Computed values

We ran r2SCAN+rVV10 on the reaction RuCp2 → Ru(C5H5)* + C5H5* (with further changes of bonds, opening one of the surface's Si-Si bonds; RuCp2 = bis(cyclopentadienyl)ruthenium) on 2×1-reconstructed Si(100) with both atoms of each dimer terminated by one H apiece (1.18 nm² cell) (remark: other bonds change too) and found that its d(Ru–Si) of the new bond in the product is 2.39 Å and its d(C–Si) of the new bond in the product is 1.97 Å.